* tetragonal BiSr₄Sb (I4mm): PET-OMat-S (machine-learned potential) V/N 39.2 Å^3/atom
* RbC8 (P6/mmm), (10-10) surface, 12.9 Å film: PBE density of states within about 0.2 eV of the Fermi energy 0.470 states/eV per atom
* willemite-II Si3N4 (I-43d): PBE+D3(BJ) (remark: doubtful: it includes the strain energy of another functional's geometry) E_form -1.12 eV/atom; vs lab value: Si3N4 (phase not stated): formation enthalpy -787.8 kJ/mol (298.15 K)
* tetragonal ordered Ta₀.₅Nb₀.₅Ru₃ (P4/mmm), Ir on the Ru site (next to 8 Ru and 4 Ta), 1-in-24 replacement: optB88-vdW (remark: doubtful: it includes the strain energy of another functional's geometry) substitution energy E_sub -0.76 eV
* tetragonal SnSi₂ (I-4m2): r²SCAN cell length a 4.103 Å, lattice parameter c 17.54 Å, density 3.933 g cm⁻³, mean NN distance 2.493 Å, Sn–neighbour distance averaged over the 4 closest atoms 2.573 Å
* rosiaite-type calcium metaantimonate(11-20), 10.5 Å thick layer: PBE+D3 ionization potential 7.17 eV
* hexagonal MoTaSe₄ (P-6m2), neutral Ta self-interstitial, 24-atom host supercell, chemical potentials taken from the elemental phases: PBE+D3(BJ) formation enthalpy 1.48 eV
* rhombohedral BiSbSeTe₂ (R3m), 2D slab, 1L nanosheet: PET-OMat-S+D3(BJ) (machine-learned potential) E_form -0.17 eV/atom
* hexagonal Re₂C (P6₃/mmc), Fe on the Re site, 1-in-16 replacement: PBEsol density of states within about 0.4 eV of the Fermi energy 0.302 states/eV per atom
* ordered Al₀.₅In₀.₂₅Ga₀.₂₅Se, 2D slab: HSE06 (remark: doubtful) electron affinity χ 3.70 eV
* cubic Pt₃NiTi₄Si₄ (P-43m): PBE (remark: doubtful) mean electronic dielectric constant ε∞ 19.40, directionally averaged long-wavelength refractive index 4.405
* 211 MAX phase AlNb₂C, neutral C self-interstitial, 32-atom host supercell, chemical potentials taken from the elemental phases: vdW-DF-cx (remark: doubtful: it includes the strain energy of another functional's geometry) formation enthalpy 0.91 eV
* trigonal In₂NP (P3m1): PBE cell length a 3.868 Å, lattice parameter c 6.443 Å, density 5.462 g cm⁻³, mean NN distance 2.291 Å, closest atom–atom distance 2.185 Å
* MnP-type chromium(III) phosphide(100), 8.0 Å thick layer: PBEsol (remark: doubtful) magnetization M 0.00 Bohr magnetons per atom
* orthorhombic TiHfN(010) (Cmmm), 7.5 Å thick layer: PBE E_vac − EF 3.54 eV
* rhombohedral GaInO₃(0001) (R-3), 9.4 Å thick layer: PBEsol electron affinity χ 4.51 eV
* SnGePCl (Pmn21), sheet, 2 layers: LDA calculated direct band gap 1.259 eV
* rhombohedral ordered In₀.₅Ga₀.₅Se (R3m), 2D slab, 1L nanosheet: PBE0@PBE (remark: doubtful) electron affinity χ 3.86 eV
* monoclinic InSc₅N₆ (C2/m): PBEsol polycrystalline shear wave velocity 5.337 km s⁻¹, Debye temperature from elastic constants 779.9 K
* Sc3InN4 (R-3m), (11-20) surface, 4.8 Å film: WC (remark: doubtful: it includes the strain energy of another functional's geometry) E_surf 2.86 J m-2
* orthorhombic calcium magnesium silicide(001) (Pnma), 8.2 Å thick layer: LDA electron affinity χ 2.68 eV
* TiTaCN (R3m), V substituting for Ti, 1 in 13: r²SCAN substitution energy E_sub 1.43 eV
* Al2PAs (R3m), neutral P interstitial, under +1.2% of biaxial strain in the (0001) plane ({111} on the underlying cubic axes), 28-atom cell: r²SCAN total spin moment per cell 1 μ_B, maximum atom-resolved spin moment 0.141 μ_B
* InAlO3 (R3c), neutral H interstitial, 40-atom cell: LDA calculated widest gap in the density of states around EF 2.030 eV, calculated HOMO-LUMO energy gap ΔEHL 0.000 eV
* cubic yttrium platinum bismuth (F-43m): r²SCAN V/N 25.1 Å^3/atom
* orthorhombic ordered W₀.₅Mo₀.₅Se₂ (Pmmn), 2D slab, 2-layer: optB88-vdW electron affinity χ 3.94 eV
* cubic MnKCsH₆ (F-43m): HSE06 calculated widest gap in the density of states around EF 4.169 eV, calculated HOMO-LUMO energy gap ΔEHL 4.169 eV, maximum atom-resolved spin moment 3.252 μ_B
* layered alpha-lithium metaaluminate, Pb on the Al site, -0.75% biaxial strain in the (0001) plane (cubic {111}), 1 in 7 substituted: PBE total spin moment per cell 1 μ_B, maximum atom-resolved spin moment 0.245 μ_B
* trigonal InTi₂N₃ (P-3m1): SevenNet-0 (machine-learned potential) bulk modulus B0 259 GPa
* orthorhombic hafnium(IV) silicate(010) (Cmmm), 9.8 Å thick layer: PBE (remark: doubtful: it includes the strain energy of another functional's geometry) E_surf 1.41 J m-2
* rock salt silver monochloride, Mn on the Ag site, 1-in-16 replacement: PBE (remark: doubtful: the moment doesn't fit the electron count, so bands are partly filled on this k-mesh) total spin moment per cell 4.963 μ_B, maximum atom-resolved spin moment 4.549 μ_B
* tetragonal ordered PbTe₀.₂₅S₀.₂₅Se₀.₅(110) (P4mm), 12.3 Å thick layer: PET-MAD-S 1.6 (machine-learned potential) E_surf 0.13 J m-2